ordered Ba0.75Sr0.25O [Pm-3m]
functional: PBEsol
one-third of the trace of the high-frequency dielectric tensor: 4.189
zero-frequency electronic refractive index (directional average): 2.047
signed birefringence (n_ε − n_ω): 0.000

AsBiO6Sr [P312]
functional: PBEsol
calculated E_g: 1.7 eV

PdRh2Sn [I4/mmm]
functional: PBEsol
near-Fermi-level density of states (DOS, window half-width ≈ 0.2 eV): 1.295 states/eV per atom
average v_F: 2.597 10⁵ m/s
isotropic shear modulus μ (Hill approximation): 71.43 GPa
modulus of elasticity (Hill average): 192.8 GPa
c11: 286.9 GPa
c12: 156.9 GPa

Al2InN4Sc [C2/m], at 2 GPa
functional: PET-OMat-S (machine-learned potential)
mean atomic volume: 10 Å³ per atom

Fe2Ti3Zn [P4/mmm], at 2.5 GPa
functional: SevenNet-l3i5 (machine-learned potential)
remark: without LO-TO splitting
maximum zone-center phonon frequency (no LO-TO splitting): 292 1/cm

Cu3Ni [R-3m]
functional: HSE12s
calculated E_g: 0.0 eV
observed: Cu0.75Ni0.25 (alloy, Fm-3m): band gap = 0 eV (metallic, no gap)

La3FeSb [P4mm]
functional: HSE06
softest optical mode frequency at q = 0 (negative if unstable): 63.65 1/cm

Ba2CuP2Zn [P-6m2]
functional: PET-OMat-S (machine-learned potential)
isotropic shear modulus μ (Hill approximation): 31.03 GPa
modulus of elasticity (Hill average): 77.98 GPa
c11: 98.33 GPa
c12: 26.46 GPa
c13: 37.62 GPa
c33: 80.31 GPa